Se4 Sr5 Te1 (space group I4/m, no. 87)
functional: DFT-PBEsol
atomic volume: 31.0 Å^3/atom

Lu1 O8 Sb2 Y1 (space group C2, no. 5)
functional: SevenNet-0 (machine-learned potential)
Θ$_D$ (elastic): 460.9 K